Simulation summary

amorphous SiO2 film surface with an areal OH density of 4.1/nm², Mo(C6H6)2 adsorbed on a full inhibitor layer of bis(dimethylamino)dimethylsilane (bound by SiMe2(NMe2)2 + H* → SiC4H12N* + C2H7N; 2.1 per nm²), less one molecule per cell,, 1.45 nm² cell by transition-state theory on r2SCAN+rVV10 (remark: not checked against measurements; a structure isn't fully relaxed; one patch of a glass that a learned potential made; the reference layer relaxed to a lower form; the slab has a lower form; with estimated vibrations) => Ea(molecular desorption, 250 °C) in the Arrhenius rate law 0.62 eV, log10 of the desorption prefactor of the molecularly adsorbed species in s⁻¹ at 250 °C 16.4, log10(k_des/s⁻¹) for molecular desorption at 150 °C 9.0, log10(k_des/s⁻¹) for molecular desorption at 250 °C 10.4, log10(k_des/s⁻¹) for molecular desorption at 350 °C 11.4
amorphous Si3N4 with 4.3 NH2 and 4.3 NH per nm², bis(2,4-dimethylpentadienyl)ruthenium adsorbed on a full inhibitor layer of acetic acid (bound by AcOH + NH2* → C2H3O2* + NH3; 4.3 per nm²), less one molecule per cell,, 1.16 nm² cell by transition-state theory on r2SCAN+rVV10 (remark: not checked against measurements; one patch of a glass that a learned potential made; the slab has a lower form; with estimated vibrations) => Ea(molecular desorption, 250 °C) in the Arrhenius rate law 0.78 eV, log10 of the desorption prefactor of the molecularly adsorbed species in s⁻¹ at 250 °C 18.9, log10(k_des/s⁻¹) for molecular desorption at 150 °C 9.7, log10(k_des/s⁻¹) for molecular desorption at 250 °C 11.5, log10(k_des/s⁻¹) for molecular desorption at 350 °C 12.7